Simulation summary

compound  space group  case  theory  remark  result
Nb4Se3S3  Pm  -  DFT-LDA  -  density of electronic states g(E) within roughly 0.4 eV on either side of the Fermi level 0.501 states/eV per atom
ScAgCuAl  F-43m  Pb-for-Al substitution, 1 in every 8 substituted  r2SCAN meta-GGA  -  density of electronic states g(E) within roughly 0.4 eV on either side of the Fermi level 0.340 states/eV per atom
hexagonal ZrO  -  Y-for-Zr substitution (6-fold site), 1 in every 18 substituted  HSE06 hybrid DFT  -  density of electronic states g(E) within roughly 0.4 eV on either side of the Fermi level 0.112 states/eV per atom
C15 NbCr2  Fd-3m  Sc-for-Nb substitution, 1 in every 8 substituted  DFT (PBEsol)  -  density of electronic states g(E) within roughly 0.4 eV on either side of the Fermi level 0.965 states/eV per atom
Hf2Ti2C3N  R-3m  neutral N-site vacancy, 32 atoms/cell  HSE06 hybrid DFT  -  density of electronic states g(E) within roughly 0.4 eV on either side of the Fermi level 0.173 states/eV per atom
Mn2CoGa  F-43m  Ni-for-Ga substitution, 1 in every 8 substituted  DFT (PBEsol)  doubtful  density of electronic states g(E) within roughly 0.4 eV on either side of the Fermi level 0.678 states/eV per atom; spin polarization near the Fermi level 45.67 %; total spin magnetic moment of the cell 13.59 μB; largest single-site spin moment (m_max) 2.804 μB
Au3In  Pm-3m  neutral N interstitial, 32-atom cell  r²SCAN+SOC  -  density of electronic states g(E) within roughly 0.4 eV on either side of the Fermi level 0.329 states/eV per atom
hcp Mg  -  neutral vacancy, 36 atoms/cell  r2SCAN meta-GGA  -  density of electronic states g(E) within roughly 0.4 eV on either side of the Fermi level 0.368 states/eV per atom
Sr2IrNi3Sn4  P-4m2  Co substituting for Ni (4-fold site), 1 in 12  DFT (PBEsol)  -  density of electronic states g(E) within roughly 0.4 eV on either side of the Fermi level 0.598 states/eV per atom
ZrNbSe3Te  Pm  -  HSE06 hybrid DFT  -  density of electronic states g(E) within roughly 0.4 eV on either side of the Fermi level 0.411 states/eV per atom
Y2CuAl3  P3m1  Zn-for-Cu substitution, 1 in every 4 substituted  HSE06 hybrid DFT  -  density of electronic states g(E) within roughly 0.4 eV on either side of the Fermi level 0.303 states/eV per atom
HfNi2Si2  I4/mmm  Ca-for-Hf substitution, 1 in every 5 substituted  DFT (PBEsol)  -  density of electronic states g(E) within roughly 0.4 eV on either side of the Fermi level 0.573 states/eV per atom
D022 VAl3  I4/mmm  Pt substituting for Al (site 1 of 2), 1 in 27  r2SCAN meta-GGA  -  density of electronic states g(E) within roughly 0.4 eV on either side of the Fermi level 0.426 states/eV per atom
Hf2TaSSe5  -  neutral S-on-Se antisite (site 2 of 5) in a sheet, 27 atoms/cell  HISS  doubtful  density of electronic states g(E) within roughly 0.4 eV on either side of the Fermi level 0.254 states/eV per atom
InAu2Bi  Pmmn  neutral Au-on-Bi antisite, 32 atoms/cell  vdW-DF3-opt2  -  density of electronic states g(E) within roughly 0.4 eV on either side of the Fermi level 0.394 states/eV per atom
Ti3VTe8  R-3m  neutral Te-on-Ti antisite, 24 atoms/cell  rVV10  -  density of electronic states g(E) within roughly 0.4 eV on either side of the Fermi level 0.599 states/eV per atom; spin polarization near the Fermi level 26.40 %; total spin magnetic moment of the cell 3.01 μB; largest single-site spin moment (m_max) 1.607 μB
SnPt3SSe7  P3m1  neutral Pt-site vacancy (site 1 of 3), 36 atoms/cell  MS1  -  density of electronic states g(E) within roughly 0.4 eV on either side of the Fermi level 0.173 states/eV per atom
PtNi6Ge  P-6m2  neutral H interstitial defect, 24 atoms/cell  MS-PBEl  -  density of electronic states g(E) within roughly 0.4 eV on either side of the Fermi level 0.994 states/eV per atom; spin polarization near the Fermi level -41.76 %; largest single-site spin moment (m_max) 0.579 μB
MnCr2GeS6  R3  Sb-for-S substitution (site 2 of 2), 1 in every 18 substituted  DFT (PBEsol)  -  density of electronic states g(E) within roughly 0.4 eV on either side of the Fermi level 0.460 states/eV per atom; spin polarization near the Fermi level -32.31 %; total spin magnetic moment of the cell 23.78 μB; largest single-site spin moment (m_max) 3.231 μB
double perovskite Ba2YMoO6  -  -  vdW-DF2  -  density of electronic states g(E) within roughly 0.4 eV on either side of the Fermi level 0.404 states/eV per atom
BaZn2Al4Ga  Immm  -  HSEsol  -  density of electronic states g(E) within roughly 0.4 eV on either side of the Fermi level 0.232 states/eV per atom
Sr3Ag8In3  C2/m  neutral Ag-site vacancy (6-fold site), 28 atoms/cell  r2SCAN meta-GGA  -  density of electronic states g(E) within roughly 0.4 eV on either side of the Fermi level 0.438 states/eV per atom
Ta7W  P-4m2  -  r2SCAN meta-GGA  -  density of electronic states g(E) within roughly 0.4 eV on either side of the Fermi level 0.943 states/eV per atom; ΔE_mix vs. Pm-3n W and Pm-3n Ta 7.206 meV/atom
Mo2Al  P-3m1  neutral Al-on-Mo antisite, 27-atom cell  r²SCAN+SOC  -  density of electronic states g(E) within roughly 0.4 eV on either side of the Fermi level 0.455 states/eV per atom
PtTa2S2Se4  -  P substituting for Se (3-fold site) in a sheet, 8.33% P  SOGGA  -  density of electronic states g(E) within roughly 0.4 eV on either side of the Fermi level 0.236 states/eV per atom
Ca2MgCu3As4  C222  Ag-for-Cu substitution (4-fold site), 1 in every 9 substituted  HISS  -  density of electronic states g(E) within roughly 0.4 eV on either side of the Fermi level 0.078 states/eV per atom
Nb2C  P-3m1  As-for-Nb substitution, 1 in every 18 substituted  MS0  -  density of electronic states g(E) within roughly 0.4 eV on either side of the Fermi level 0.375 states/eV per atom
NbTi2SnS8  C2  In substituting for Ti (site 1 of 2), 1 in 8  DFT-LDA  -  density of electronic states g(E) within roughly 0.4 eV on either side of the Fermi level 0.271 states/eV per atom
Ni2B  Pnma  neutral O interstitial defect, 24 atoms/cell  HSE06 hybrid DFT  -  density of electronic states g(E) within roughly 0.4 eV on either side of the Fermi level 0.277 states/eV per atom
Ta3Si5C8  Pm  -  r²SCAN+SOC  -  density of electronic states g(E) within roughly 0.4 eV on either side of the Fermi level 0.311 states/eV per atom
Rh2Ge  Pnma  -  HISS  -  density of electronic states g(E) within roughly 0.4 eV on either side of the Fermi level 0.444 states/eV per atom
Ta4V5WC5  P3m1  Zr-for-Ta substitution (site 2 of 4), with 25% zirconium  HSE06 hybrid DFT  -  density of electronic states g(E) within roughly 0.4 eV on either side of the Fermi level 0.362 states/eV per atom